DFT results

When Sn2PbSeTe2 (space group P3m1) is calculated with GGA-PBE, the wavenumber of the lowest-lying optical phonon at the Brillouin zone centre (negative if imaginary) is 11.95 1/cm.
We ran GGA-PBEsol on double perovskite Ba2ZnMoO6 (at 4 GPa) and found that its wavenumber of the lowest-lying optical phonon at the Brillouin zone centre (negative if imaginary) is 112.7 1/cm, its average high-frequency dielectric constant is 5.452, its long-wavelength refractive index n_∞ averaged over polarisation directions is 2.335 and its optical birefringence (extraordinary minus ordinary) is 0.000.
We ran PET-OMat-S (machine-learned potential) on TiMoCr2 (space group Fm-3m, No. 225) and found that its wavenumber of the lowest-lying optical phonon at the Brillouin zone centre (negative if imaginary) is 217.6 1/cm.
We ran GFN1-xTB (tight binding) on a sheet of ZrS2 (-1.5% biaxial strain in its plane) and found that its wavenumber of the lowest-lying optical phonon at the Brillouin zone centre (negative if imaginary) is 142.7 1/cm.
When selenium (Se) (space group P3_121, No. 152) (+1.5% biaxial strain in the (0001) plane) is calculated with PBE+D3(BJ), the wavenumber of the lowest-lying optical phonon at the Brillouin zone centre (negative if imaginary) is 123.7 1/cm.
We ran PET-OMAD-S (machine-learned potential) on In4B2P3Sb3 (space group P3m1, No. 156) and found that its wavenumber of the lowest-lying optical phonon at the Brillouin zone centre (negative if imaginary) is 23.51 1/cm.
When Cd6S3Se2Te (space group Cm, No. 8) is calculated with Stillinger-Weber (force field), the wavenumber of the lowest-lying optical phonon at the Brillouin zone centre (negative if imaginary) is 59.03 1/cm.
When Li6LaYSb4 (space group P2/m, No. 10) is calculated with SevenNet-0+D3(BJ) (machine-learned potential), the wavenumber of the lowest-lying optical phonon at the Brillouin zone centre (negative if imaginary) is 46.84 1/cm.
We ran PET-MAD-S 1.6 (machine-learned potential) on LiPdGaCl6 (space group P-31c, No. 163) and found that its wavenumber of the lowest-lying optical phonon at the Brillouin zone centre (negative if imaginary) is -73.62 1/cm.
We ran GGA-PBEsol on MgMnO2 (space group P3m1) (remark: not the ground state) and found that its wavenumber of the lowest-lying optical phonon at the Brillouin zone centre (negative if imaginary) is 120.1 1/cm.
We ran PBE+D3(BJ) on GaAlP2 (space group P-4m2, No. 115) and found that its wavenumber of the lowest-lying optical phonon at the Brillouin zone centre (negative if imaginary) is 116.4 1/cm.
We ran MACE-MPA-0 (machine-learned potential) on MgSi2 (space group P-3m1, No. 164) and found that its wavenumber of the lowest-lying optical phonon at the Brillouin zone centre (negative if imaginary) is 127.2 1/cm.
We ran PET-MAD-S 1.6 (machine-learned potential) on Be3TlPBi2 (space group P-6m2, No. 187) and found that its wavenumber of the lowest-lying optical phonon at the Brillouin zone centre (negative if imaginary) is -236.0 1/cm.
When Sn2Si7C (space group P1, No. 1) is calculated with SevenNet-l3i5 (machine-learned potential) (remark: doubtful: it relaxed to a cell whose proportions differ from the given one's by over 8%), the wavenumber of the lowest-lying optical phonon at the Brillouin zone centre (negative if imaginary) is 53.92 1/cm.
We ran PET-OMat-S (machine-learned potential) on V3O4 (space group Fd-3m, No. 227) (remark: not the ground state) and found that its wavenumber of the lowest-lying optical phonon at the Brillouin zone centre (negative if imaginary) is -197.2 1/cm.
When Rb5PH2 (space group P4/mmm, No. 123) is calculated with PBE+D3(BJ), the wavenumber of the lowest-lying optical phonon at the Brillouin zone centre (negative if imaginary) is 36.36 1/cm.
When ZnMg (space group P4/mmm, No. 123) is calculated with WC, the wavenumber of the lowest-lying optical phonon at the Brillouin zone centre (negative if imaginary) is 216.2 1/cm.
When In4As3P (space group P-43m, No. 215) is calculated with GGA-PBE, the wavenumber of the lowest-lying optical phonon at the Brillouin zone centre (negative if imaginary) is 51.09 1/cm.
We ran optB88-vdW on MoSSe (space group P3m1, No. 156) and found that its wavenumber of the lowest-lying optical phonon at the Brillouin zone centre (negative if imaginary) is 139.9 1/cm.
When MgZnO2 (space group P4/mmm) (-2.25% biaxial strain in the (100) plane) is calculated with LDA, the wavenumber of the lowest-lying optical phonon at the Brillouin zone centre (negative if imaginary) is 183.2 1/cm and the average high-frequency dielectric constant is 4.142.
We ran GGA-PBE on Ba2HfO4 (space group I4/mmm, No. 139) and found that its wavenumber of the lowest-lying optical phonon at the Brillouin zone centre (negative if imaginary) is 82.84 1/cm and its average high-frequency dielectric constant is 4.360.
We ran rigid-ion Morse (force field) on rutile SnO2 (space group P42/mnm) (-0.75% uniaxial strain along [001]) and found that its wavenumber of the lowest-lying optical phonon at the Brillouin zone centre (negative if imaginary) is 170.9 1/cm.
We ran optB88-vdW on a sheet of GeSb2SeTe3 (+4% biaxial strain in its plane) and found that its wavenumber of the lowest-lying optical phonon at the Brillouin zone centre (negative if imaginary) is 23.44 1/cm.
We ran PET-OMat-S+D3(BJ) (machine-learned potential) on In2Ga2SSe3 (space group P3m1) (+3% biaxial strain in the (0001) plane) and found that its wavenumber of the lowest-lying optical phonon at the Brillouin zone centre (negative if imaginary) is 19.58 1/cm.
We ran GGA-PBE on beta-MoSi2 (space group P6222) (+2% biaxial strain in the (0001) plane) and found that its wavenumber of the lowest-lying optical phonon at the Brillouin zone centre (negative if imaginary) is 187.4 1/cm.
When Mg2ZnO3 (space group Pmmm, No. 47) is calculated with GGA-PBEsol, the wavenumber of the lowest-lying optical phonon at the Brillouin zone centre (negative if imaginary) is 122.5 1/cm, the average high-frequency dielectric constant is 3.836 and the long-wavelength refractive index n_∞ averaged over polarisation directions is 1.959.
We ran PET-OMAD-S (machine-learned potential) on Ag2CuIn3Sn2 (space group Pm, No. 6) and found that its wavenumber of the lowest-lying optical phonon at the Brillouin zone centre (negative if imaginary) is 37.56 1/cm.
We ran PET-MAD-S 1.6 (machine-learned potential) on SrCuF3 (space group P2/m, No. 10) (remark: doubtful: it relaxed to a cell whose proportions differ from the given one's by over 8%) and found that its wavenumber of the lowest-lying optical phonon at the Brillouin zone centre (negative if imaginary) is -43.58 1/cm.
We ran Stillinger-Weber (force field) on Cd4ZnS5 (space group Imm2, No. 44) and found that its wavenumber of the lowest-lying optical phonon at the Brillouin zone centre (negative if imaginary) is 74.94 1/cm.
When SnSiO4 (space group Pnc2, No. 30) is calculated with GGA-PBE, the wavenumber of the lowest-lying optical phonon at the Brillouin zone centre (negative if imaginary) is 135.5 1/cm, the average high-frequency dielectric constant is 4.261 and the long-wavelength refractive index n_∞ averaged over polarisation directions is 2.064.
When Pd3Ir2NiSi3 (space group Pm, No. 6) is calculated with SevenNet-l3i5 (machine-learned potential), the wavenumber of the lowest-lying optical phonon at the Brillouin zone centre (negative if imaginary) is 68.72 1/cm.
We ran PBE+D3(BJ) on B1 lithium hydride (-3% uniaxial strain along [110]) and found that its wavenumber of the lowest-lying optical phonon at the Brillouin zone centre (negative if imaginary) is 645.5 1/cm.